First-principles data

Formula & Symmetry & System & Functional & Remark & Work function [eV] \\
\hline
HfSTe & - & hafnium-site lutetium (Lu_Hf) (12-fold site) in a sheet, 1 in 12 & WC & doubtful & 5.35 \\
HfNbSn(100) surface & I4/mmm, tetragonal & 8.0 Å film & r²SCAN & - & 4.35 \\
iridium trioxide (IrO3) & R-3c, rhombohedral & (11-20) surface plane, 12.0 Å film & HSE06 & - & 7.03 \\
Fe3Ga2 & R-3m & (11-20) surface, 6.1 Å film & HSE06 & doubtful: the cells may be in different spin or electronic states, so their differences needn't come from the stated change & 4.70 \\
W2Ga2Al7 & - & thin (010)-oriented layer, about 12 Å thick (on the ordered crystal's own axes) & r²SCAN & - & 4.09 \\
Pd2Au2Bi & - & (100) film, about 14 Å thick (on the ordered crystal's own axes) & LDA & - & 5.15 \\
LaIr(10-10) surface & P6_3/mmc, hexagonal & 7.7 Å film & PBEsol & - & 2.17 \\
Pt2In3(10-10) surface & P-3m1, trigonal & 11.8 Å film & LDA & - & 4.65 \\
Au3Ag5(100) surface & I-4m2, tetragonal & 10.2 Å film & PBEsol & - & 4.64 \\
Ru4Ni3 & C2/m & (001) surface, 15.2 Å film & PBEsol & - & 4.80 \\
NbRh(001) surface & Pmma, orthorhombic & 14.4 Å film & PBEsol & - & 4.44 \\
Nb4W3(010) surface & Cm, monoclinic & 4.8 Å film & r²SCAN & - & 3.60 \\
Sr2Cu & C2/m & (010) surface, 4.3 Å film & HSE06 & - & 2.55 \\
SrMg2PtGa(100) surface & I4mm, tetragonal & 4.4 Å film & PBEsol & - & 2.94 \\
Mn4GaAl5 & C2/m & (100) surface, 11.8 Å film & r2SCAN+rVV10 & - & 4.63 \\
Ni2BiS & Pmma, orthorhombic & isolated sheet, 1 layer & rev-vdW-DF2 & - & 4.40 \\
rock-salt ThC & Fm-3m & (001) surface, 5.3 Å film & rev-vdW-DF2 & - & 2.92 \\
YScIrZn & - & thin (110)-oriented layer, about 10 Å thick, with Lu for the outermost Sc & BEEF-vdW & - & 3.51 \\
YAu3Ga2 & C2/m & (100) surface, 7.6 Å film & r²SCAN & - & 4.46 \\
Fe5GaAl4 & P4/mmm & (110) surface, 4.0 Å film & HSE06 & doubtful & 4.41 \\
VMoAs4(010) surface & Cm, monoclinic & 9.8 Å film & PBEsol & - & 4.64 \\
Ti4IrAu(110) surface & P4/mmm, tetragonal & 8.6 Å film & r²SCAN & - & 4.06 \\
GaBiO4(100) surface & Cmmm, orthorhombic & 9.9 Å film & SCAN & - & 7.30 \\
TiTa2(110) surface & I4/mmm, tetragonal & 9.3 Å film & r²SCAN & - & 4.80 \\
Fe5Ni & - & thin (010)-oriented layer, about 15 Å thick ({110} on the underlying cubic axes) & HSE06 & not the ground state; doubtful: the result may owe much to the strain of another method's geometry & 3.75 \\
Sc2CoSi2(100) surface & P4/mbm, tetragonal & 15.2 Å film & HSE06 & - & 3.50 \\
Mg4RhAu2Ag & R-3m & (11-20) surface, 9.1 Å film & r²SCAN & - & 4.08 \\
RhAl2(10-10) surface & P-62m, hexagonal & 6.1 Å film & optB88-vdW & - & 4.78 \\
Ba2Ag(10-10) surface & P-3m1, trigonal & 16.4 Å film & PBEsol+D3(BJ)+SOC & - & 2.32 \\
Au3Sn2Sb(110) surface & C2/c, monoclinic & 13.1 Å film & HSE06 & - & 4.41 \\
Ti2Nb3N5(110) surface & I4/mmm, tetragonal & 4.3 Å film & r²SCAN & - & 2.73 \\
BaCo2Ge2(100) surface & I4/mmm, tetragonal & 4.0 Å film & r²SCAN & doubtful & 4.39 \\